Sc3BN [Imm2] / r2SCAN / shear modulus 67 GPa / modulus of elasticity in tension 165 GPa
BaSr3Si2O8 [P-1] / r2SCAN / shear modulus 44 GPa / modulus of elasticity in tension 114 GPa
cobalt platinum oxide CoPtO3 [R-3, rhombohedral] / r2SCAN / shear modulus 61 GPa / modulus of elasticity in tension 165 GPa
CdTi2C MAX phase / PBEsol / shear modulus 63 GPa / modulus of elasticity in tension 162 GPa
Mn2NH [R-3m, rhombohedral] / r2SCAN / shear modulus 72 GPa / modulus of elasticity in tension 167 GPa
TaTi2MgLiC2O3 [P63mc, hexagonal] / r2SCAN / shear modulus 91 GPa / modulus of elasticity in tension 234 GPa
HfTi2N [Cmmm] / r2SCAN / shear modulus 102 GPa / modulus of elasticity in tension 252 GPa
copper tungsten molybdenum oxide CuWMoO7 [C2, monoclinic] / r2SCAN / shear modulus 45 GPa / modulus of elasticity in tension 117 GPa